Calculated properties

When the metathesis reaction SiCl(CH2CH3)2(CH3) + Zn(C2H5)2 → SiCl(CH2CH3)3 + Zn(C2H5)(CH3) in the gas phase is calculated with r²SCAN-D4//ωB97X-D3(BJ) (remark: not checked against measurements), the ΔrH(298 K) is -9.5 kJ/mol.
We ran HISS on the Ga_{Ge}–Ga_{Ge} center in diamond-cubic Ge (overall spin moment 1 μB when the defect charge is -1, 0 μB when it is -2) (remark: the pair isn't bound at some charges; from an extrapolated curve; such values missed their lab check) and found that its Franck–Condon energy EFC in final charge state -1, from the ground-state geometry of initial charge state -2 is 0.16 eV and its HR factor, q = -1, starting at the q = -2 geometry is 9.1.
When an O atom (bonded to 1 In and 2 Ga at 1.81 to 2.08 Å) in a-InGaO (In:Ga = 1:5) (quenched structure 8, no defects) is calculated with HSE06 on r²SCAN geometries (remark: such values missed their lab check; a learned potential made the glass), the oxygen-17 quadrupolar coupling C_Q is 6.26 MHz.
We ran rev-vdW-DF2 on adsorbed NiCl2 + adsorbed Al → adsorbed AlCl + adsorbed NiCl on Al-terminated NiAl(100) (remark: the saddle is only one stage's, and another may be higher; DFT didn't follow the whole path) and found that its length of the breaking Ni-Cl bond in the transition state is 2.32 Å, its dTS(Cl-Al), forming bond is 3.01 Å, its rigid-slab imaginary frequency at the first-order saddle point, given as a positive number is 46 1/cm, its net atomic Bader charges summed over the adsorbate in the transition state is -2.30 e and its zero-point energy correction to the forward activation energy is -0.02 eV.
We ran optB88-vdW//rev-vdW-DF2 on reaction of adsorbed Ir(acac)2 with adsorbed O to Ir(acac)* + CH3C(O)2CHC(CH3)O* on Ir(100) (acac: acetylacetonate) (remark: the same calculation in rev-vdW-DF2 missed its lab check; the saddle is only one stage's, and another may be higher; the barrier may be too low, as DFT didn't follow the whole path; the barrier may be far too high, as the path may not begin at the reactant's lowest pose; DFT didn't follow the whole path; the saddle is mainly another motion than the bond's breaking) and found that its ΔE‡ from the separately adsorbed reactants is 1.22 eV.
We ran r²SCAN + T-matrix and Boltzmann transport on the Ni_{i} defect in w-AlN (charge state +1, 1 unpaired electron, free-carrier scattering neglected, defect concentration 1×10²⁰ cm⁻³, directionally averaged) (remark: this method missed its lab check on dopants that give free carriers; the defect's scattering is probably a little low; leaves out scattering by the defect's spin or reorientation) and found that its phonon thermal conductivity degradation (T = 300 K) is 67 % and its Δ(1/κ) at 300 K is 5.8 m K/kW.
We ran PBEsol at r²SCAN's lattice on the Ti_{Si}–Mg_{Si} center in 4H-SiC (4H polytype, charge -1, C1 symmetry, local vibrational mode: the highest of 4, mostly of atoms other than the defect's Mg, in a phonon gap) (remark: its lab check passed, but had no case like this) and found that its harmonic wavenumber is 687 1/cm.
We ran r²SCAN+rVV10 on one Kr atom in a-La2Si2O7 (at one cell's bottleneck, in a ring of 5 La and 5 O atoms, centred 1.63 Å from the nearest atom of the undisturbed glass, closest contact Kr to O 2.67 Å) (remark: not checked against measurements; a learned potential made the glass; bonds of the glass change; a lower path may be missing; the top is approximate, as no saddle converged) and found that its permeation energy barrier ΔE_perm (top of the easiest pathway through the glass, with the free gas as zero) is 3.37 eV, its activation energy for diffusion, from the most stable site to the top of the easiest path through the glass is 3.41 eV and its ΔZPE (permeation barrier) is 0.02 eV.